With GAM, we obtain for SnVF5 (space group Immm) (spins ferromagnetic) an electronic DOS in a window of about ±0.4 eV centered on the Fermi energy of 0.470 states/eV per atom, a degree of spin polarisation around E_F of 100 % and a largest local spin magnetic moment μ_spin of 1.938 μ_B.
With r²SCAN+SOC, we obtain for TaNbB4 (space group P6/mmm) (remark: doubtful) an electronic DOS in a window of about ±0.4 eV centered on the Fermi energy of 0.306 states/eV per atom.
Calculations on Hf3NbN4 (space group Pmmm) with optPBE-vdW yield an electronic DOS in a window of about ±0.4 eV centered on the Fermi energy of 0.329 states/eV per atom.
With HISS, we obtain for Ti2Co5NiAl4 (space group I4/mmm) (remark: doubtful: the cells may differ in a second way, such as a distortion that only some of them made, so their differences needn't come from the stated change) an electronic DOS in a window of about ±0.4 eV centered on the Fermi energy of 0.413 states/eV per atom.
Calculations on SnGeC4 (space group P-3m1) with HSE12 yield an electronic DOS in a window of about ±0.4 eV centered on the Fermi energy of 0.103 states/eV per atom.
Calculations on Ru7Si2O12 (space group C2/c) with r2SCAN (remark: doubtful: two programs disagree under PBEsol) yield an electronic DOS in a window of about ±0.4 eV centered on the Fermi energy of 0.435 states/eV per atom.
Calculations on Zr8CuNiGa2 (space group P422) with r2SCAN yield an electronic DOS in a window of about ±0.4 eV centered on the Fermi energy of 1.160 states/eV per atom.
With optB88-vdW, we obtain for Zr2V4TaMoGe4 (space group I4mm) (on the lattice of Zr2Ti4TaMoGe4) an electronic DOS in a window of about ±0.4 eV centered on the Fermi energy of 0.599 states/eV per atom.
Calculations on Y2Ni8SiGe (space group Immm) (-1% biaxial strain in the (001) plane) with r2SCAN yield an electronic DOS in a window of about ±0.4 eV centered on the Fermi energy of 0.620 states/eV per atom, a total energy per atom referenced to zero strain of 2.629 meV atom⁻¹ and an average in-plane stress (tensile positive) of -3.145 GPa.
Calculations on TaMoRh2 (space group P4/mmm) (at 7.5 GPa) with TASK yield an electronic DOS in a window of about ±0.4 eV centered on the Fermi energy of 0.627 states/eV per atom.
Calculations on Nb2MnPd9 (space group P4/mmm) with HSE06 yield an electronic DOS in a window of about ±0.4 eV centered on the Fermi energy of 0.347 states/eV per atom, a degree of spin polarisation around E_F of 24.04 % and a largest local spin magnetic moment μ_spin of 4.572 μ_B.
Calculations on Hf9Ni11 (space group I4/m) with BEEF-vdW yield an electronic DOS in a window of about ±0.4 eV centered on the Fermi energy of 0.699 states/eV per atom.
With PBEsol, we obtain for CrTe2 (space group C2/m) (spins 120° spiral) an electronic DOS in a window of about ±0.4 eV centered on the Fermi energy of 0.598 states/eV per atom and a largest local spin magnetic moment μ_spin of 2.588 μ_B.
Calculations on Pd5Ag2Cu2Sn3 (space group Imm2) (+1.2% uniaxial strain along [001]) with r2SCAN yield an electronic DOS in a window of about ±0.4 eV centered on the Fermi energy of 0.358 states/eV per atom, a total energy per atom referenced to zero strain of 0.294 meV atom⁻¹ and a σ (uniaxial, tension positive) of 0.460 GPa.
Calculations on CuFe6Ni7 (space group P4/mmm) (at 1.5 GPa) with OFR2 yield an electronic DOS in a window of about ±0.4 eV centered on the Fermi energy of 0.721 states/eV per atom, a degree of spin polarisation around E_F of -47.38 % and a largest local spin magnetic moment μ_spin of 2.717 μ_B.
With optB88-vdW, we obtain for BaCa3Rh6Cu2 (space group R3m) (-1.2% uniaxial strain along [0001]) an electronic DOS in a window of about ±0.4 eV centered on the Fermi energy of 0.939 states/eV per atom.
Calculations on molybdenum monoarsenide (MoAs) (space group P63/mmc) with r2SCAN yield an electronic DOS in a window of about ±0.4 eV centered on the Fermi energy of 0.469 states/eV per atom, a G_Hill of 122.0 GPa, a Young's modulus (Voigt–Reuss–Hill average) of 302.0 GPa, a ν_H of 0.238, a longitudinal sound velocity v_l (polycrystalline) of 6.359 km s⁻¹ and a transverse wave speed c_T in a polycrystalline solid of 3.728 km s⁻¹.
Calculations on Au5InF8 (space group R-3m) with PBEsol yield an electronic DOS in a window of about ±0.4 eV centered on the Fermi energy of 0.689 states/eV per atom.
Calculations on indium antimonide (InSb) (space group Cmcm) (-1% biaxial strain in the (100) plane) with MS-PBEl (remark: doubtful: the cells may differ in a second way, such as a distortion that only some of them made, so their differences needn't come from the stated change) yield an electronic DOS in a window of about ±0.4 eV centered on the Fermi energy of 0.382 states/eV per atom and a total energy per atom referenced to zero strain of 2.270 meV atom⁻¹.
With HSE06+D3(BJ), we obtain for NbMo3S4Se4 (space group P-6m2) an electronic DOS in a window of about ±0.4 eV centered on the Fermi energy of 0.161 states/eV per atom.
With r2SCAN, we obtain for Sn6Se5S (space group P-62m) (on the lattice of Pb6Se5S) an electronic DOS in a window of about ±0.4 eV centered on the Fermi energy of 0.128 states/eV per atom.
With PBEsol, we obtain for In5AsAlP7 (space group R3m) (-1% biaxial strain in the (0001) plane) an electronic DOS in a window of about ±0.4 eV centered on the Fermi energy of 0.162 states/eV per atom, a total energy per atom referenced to zero strain of 2.405 meV atom⁻¹ and an average in-plane stress (tensile positive) of -1.564 GPa.
With rev-vdW-DF2, we obtain for CrAg2 (space group I4/mmm) an electronic DOS in a window of about ±0.4 eV centered on the Fermi energy of 0.506 states/eV per atom and a largest local spin magnetic moment μ_spin of 3.529 μ_B.
With LDA, we obtain for C12H12Br4CuN2 (space group P-1) an electronic DOS in a window of about ±0.4 eV centered on the Fermi energy of 0.090 states/eV per atom.
With BEEF-vdW, we obtain for Hf2TiCrN4 (space group Imma) an electronic DOS in a window of about ±0.4 eV centered on the Fermi energy of 0.460 states/eV per atom, a degree of spin polarisation around E_F of -3.13 % and a largest local spin magnetic moment μ_spin of 1.854 μ_B.
Calculations on V6TeSe (space group P3) (at 12 GPa) with SCAN yield an electronic DOS in a window of about ±0.4 eV centered on the Fermi energy of 0.547 states/eV per atom.
Calculations on Ge5Si5C2 (space group Cm) (+0.8% uniaxial strain along [010]) with PBEsol yield an electronic DOS in a window of about ±0.4 eV centered on the Fermi energy of 0.176 states/eV per atom, a total energy per atom referenced to zero strain of 0.307 meV atom⁻¹ and a σ (uniaxial, tension positive) of 0.858 GPa.
Calculations on Pd4In3Sn3 (space group Pm) with r²SCAN+D3(BJ) yield an electronic DOS in a window of about ±0.4 eV centered on the Fermi energy of 0.348 states/eV per atom.
With HSE06, we obtain for Fe3Mn2PdNi6 (space group Pmm2) (remark: doubtful: the cell isn't fully relaxed) an electronic DOS in a window of about ±0.4 eV centered on the Fermi energy of 0.293 states/eV per atom, a degree of spin polarisation around E_F of -27.38 % and a largest local spin magnetic moment μ_spin of 4.082 μ_B.
With PBEsol, we obtain for HfZrZn12In2 (space group I4/mmm) an electronic DOS in a window of about ±0.4 eV centered on the Fermi energy of 0.428 states/eV per atom, a G_Hill of 30.31 GPa, a Young's modulus (Voigt–Reuss–Hill average) of 81.41 GPa, a C11 of 166.8 GPa, a C12 of 33.91 GPa and a C13 of 69.94 GPa.
With optPBE-vdW, we obtain for Y4Si5Ge3 (space group C2) an electronic DOS in a window of about ±0.4 eV centered on the Fermi energy of 0.382 states/eV per atom.
With PBEsol, we obtain for Sc2Nb2O7 (space group Fd-3m) an electronic DOS in a window of about ±0.4 eV centered on the Fermi energy of 0.344 states/eV per atom.